tetragonal Ni₄ScB₂ in No. 141 was studied in r²SCAN, where its net spin moment equals 0.00 μ_B/atom.